Within RPBE on r2SCAN geometries, Cu-for-Ti substitution in amorphous Ti42Si8N50 (averaged over the different sites) (remark: not checked against measurements; a learned potential made the glass) is found to have a substitution energy relative to bulk Cu and bulk Ti of 2.53 eV.

the gas-phase reaction MoOF4 + Si(NH2)4 → MoO(NH2)F3 + SiF(NH2)3 (second reactant: a molecular model of an amino group; surface modeled: silicon nitride) was studied in CCSD(T)//ωB97X-D3(BJ) (remark: not checked against measurements), where its enthalpy of reaction at 298 K equals -52.4 kJ mol⁻¹.

Within transition-state theory on rev-vdW-DF2//r2SCAN+rVV10, the reaction O-H* + TiCl4 → O-TiCl3* + HCl at a full inhibitor layer of butanethiol (bound by BuSH + OH* → C4H9S* + H2O; 2.7 per nm²) on amorphous TiO2 with 4.1 OH per nm² (1.46 nm² cell, gas at 10 Pa) (remark: not checked against measurements; an unconfirmed saddle; one patch of a glass that a learned potential made; the separated products may be too high; with estimated vibrations) is found to have a log10(r_net / s⁻¹) per site at 150 °C, competing reactions neglected of 3.5, a log10(r_net / s⁻¹) per site at 250 °C, competing reactions neglected of 4.1 and a log10(r_net / s⁻¹) per site at 350 °C, competing reactions neglected of 4.0.

the reaction Hf(cyclo[CCHCHCHCH])* → Hf* + cyclo[CCHCHCHCH]* on Hf/N-terminated HfN(100) was studied in RPBE//rev-vdW-DF2 (remark: the program warned about an electronic state; DFT didn't follow the whole path), where its E_TS − E_IS, with the adsorbed reactant as initial state equals 2.41 eV.

An O atom (bonded to 3 Ga; to 1 In and 3 Ga without the defect; 3.38 Å from the defect) at an O vacancy (charge +2; the missing O was bonded to 1 In and 2 Ga; nearest metals Ga at 2.1 Å, In at 2.2 Å, Ga at 2.4 Å, Zn at 3.0 Å and Ga at 3.0 Å) in a-InGaZnO4 (cooling rate 270 K/ps) was studied in r²SCAN (remark: such values missed their lab check; a learned potential made the glass; includes a lasting rearrangement of the glass), where its NQCC C_Q for ¹⁷O equals 4.18 MHz and its η (EFG) equals 0.80.

Ge at the C position (GeC) in 4H-SiC (2b site, CN = 4 (Si), d_avg = 1.88 Å) was studied in HSE06, where its emission bandwidth at room temperature for electron capture by a center of charge +1 equals 0.41 eV.

Within transition-state theory on r2SCAN+rVV10, the reaction Mo(NMe2)4 → C8H23MoN4* + H* (by C-H scission, on the surface's metal atoms; Mo(NMe2)4 = tetrakis(dimethylamido)molybdenum) at a full inhibitor layer of bis(dimethylamino)dimethylsilane (bound by SiMe2(NMe2)2 → SiC4H12N* + C2H6N*; 1.1 per nm²), less one molecule per cell, on clean TiN(100) (1.78 nm² supercell, gas pressure 10 Pa) (remark: not checked against measurements; with estimated vibrations) is found to have a log10(r_net / s⁻¹) per site at 150 °C, competing reactions neglected of -15.3, a log10(r_net / s⁻¹) per site at 250 °C, competing reactions neglected of -9.9 and a log10(r_net / s⁻¹) per site at 350 °C, competing reactions neglected of -6.2.

Within r2SCAN + Boltzmann transport with a constant mean free path, MgCu2 (Fd-3m) (r2SCAN structure) (remark: this method missed its lab check) is found to have a n_H(295 K) from the magnitude of the mean Hall coefficient of 3.26 ×10²² cm⁻³ and a μ_H/λ at 295 K (mean free path λ in nm) of 2.39 cm²/(V s).

Within HSE06-D3(BJ)//r2SCAN+rVV10, the reaction Hf* + MoF6(g) → [1 Mo in Hf's place, with 2 F adsorbed]* + HfF4(g) at a top Hf atom (originally bonded to 5 O) on bare a-HfO2 (periodic surface cell, 1.19 nm² in area) (remark: not checked against measurements; one patch of a glass that a learned potential made) is found to have an energy of reaction for the conversion of -4.07 eV.

Within PBEsol, Si on Ru's site at the basal ⟨a⟩ edge dislocation in Ru (P63/mmc) (Burgers vector 1/3⟨11-20⟩, line along ⟨1-100⟩, glide plane (0001), one defect per 9.3 Å of line) (remark: the same calculation in r2SCAN missed its lab check in other metals) is found to have an E_b to the dislocation, positive if attractive of 1.25 eV.

Within r²SCAN, the perfect a/2⟨110⟩ edge dislocation with a ⟨110⟩ line on {001} in AlP (F-43m) (Burgers vector 1/2⟨110⟩, line along ⟨110⟩, glide plane (001), core structure: 5/7 ring, dipole array with cores 19 Å apart) (remark: the same calculation in HSE06 missed its lab check; the crystal between the cell's cores is strongly sheared) is found to have an energy of the highest occupied state above the bulk valence band maximum, taken over both cores, for a bulk band gap of 1.92 eV of 0.90 eV and an E_LUMO − E_VBM(bulk), lowest over both cores (bulk E_g = 1.92 eV) of 1.68 eV.

The reaction O-H* + Hf(OiPr)4 → O-Hf(OiPr)3* + iPrOH (first ligand exchange) on hydroxylated (101) surface of α-cristobalite SiO2, 4.9 OH nm⁻², all single silanols (slab model with a 1.63 nm² lateral cell) was studied in r2SCAN+rVV10 (remark: not checked against measurements), where its E_ads before reaction (negative = bound) equals -1.69 eV, its reaction energy from separated reactants to separated products equals -1.42 eV, its reaction energy to the adsorbed product state, referenced to the separated reactants, before desorption equals -2.33 eV and its E_des (product) equals 0.91 eV.

Within DD-PBE0 on HSE06 geometries, the vacancy–vacancy complex (VAl–VN) in wurtzite AlN (P6_3mc) (charge +3, spin 3/2, about Cs symmetry, nucleus: Al with 4 N at 1.89 to 1.90 Å, 2.84 Å from the atom with the most spin) (remark: a state with opposed spins is lower; the ground state is unsure) is found to have a ²⁷Al quadrupolar coupling constant of 1.00 MHz and a Voronoi spin population of the atom of -0.003 electrons.

The reaction H* + H* → H2(g) (recombinative desorption) at the two atoms of one dimer (Si-H and Si-H) on H-covered Si(001)-2×1, calculated in a cell of four dimers (slab model with a 1.18 nm² lateral cell) was studied in r2SCAN+rVV10, where its R(H-H) in the transition-state geometry, new bond equals 0.96 Å, its R(Si-H) in the transition-state geometry, shorter of the two bonds broken equals 1.69 Å, its R(Si-H) in the transition-state geometry, longer of the two bonds broken equals 2.12 Å and its lower bound on the imaginary vibrational wavenumber of the transition state equals 828 cm-1.

the gas-phase dissociation Ni(NMe2)⁺ → Ni⁺ + NMe2 was studied in ωB97M-V//ωB97X-D3(BJ) (remark: not checked against measurements; the double hybrid and the other functionals disagree), where its 0 K dissociation energy equals 3.04 eV.

Within r²SCAN, a Zn atom (bonded to 6 O at 2.07 to 2.43 Å) in amorphous phase of In-Ga-Zn-O with 3:1:2 cation stoichiometry (melt-quench model no. 6, without defects) (remark: such values missed their lab check; a learned potential made the glass) is found to have a ⁶⁷Zn NQCC (C_Q) of 15.8 MHz and a η (EFG) of 0.35.